Computed values

AgEuCeTe2Se (Cmcm) by r2SCAN+rVV10 → local magnetic moment on Ce 1.05 μB, local magnetic moment on Eu 6.87 μB, local magnetic moment on Te -0.04 μB
Pd4Ni3SrO12 (Im-3) by r2SCAN+U → local magnetic moment on Ni 1.57 μB, local magnetic moment on Pd 0.10 μB